Simulation summary

At the HSE06 level, ScSbS3 (P21/m, #11) shows a computed E_g (direct) of 1.78 eV and a bandgap calculated with spin–orbit coupling (SOC) of 1.39 eV.

At the r2SCAN level, the barium niobium oxide Ba2Nb5O9 (P4/mmm, #123) shows a shear modulus μ of 116 GPa and a Young's modulus (Y) of 290 GPa.

According to r2SCAN, the yttrium aluminum rhodium oxide Y24Al7RhO48 (P1, #1) (remark: the magnetic order is undecided) has a largest site-resolved magnetic moment of 0.94 μB, a μ_0M of 0.02 T and a FM stabilisation energy against the most favourable competing order of 0.0 meV per magnetic atom.

At the HSE06 level, the calcium titanium tin oxide Ca7Ti8SnO24 (I-4m2, #119) shows a computed E_g of 2.72 eV.

At the r2SCAN level, the hafnium telluride Hf3Te4 (C2/m, #12) shows a formation energy from the elements of -0.85 eV per atom.

According to r2SCAN, the calcium nickel silicide CaNi5Si3 (Cmcm, #63) has a magnetic moment per atom of 0.00 μB per atom.

According to RPBE, the (110) facet of manganese iron silicide Mn2FeSi (F-43m, #216) (slab: large) has a nitrogen adsorption energy calculated with the RPBE functional of -1.21 eV, an oxygen adsorption energy calculated with the RPBE functional of -1.00 eV and a difference in energy of adsorption (N minus O) at the GGA-RPBE level of -0.201 eV.

According to r2SCAN, lanthanum fluoride selenide (LaSeF) (P63/mmc, #194) has a formation energy from the elements of -3.35 eV per atom.